With PBE0, we obtain for tetragonal Bi2O2Se (space group I4/mmm) a calculated smallest direct gap of 2.895 eV.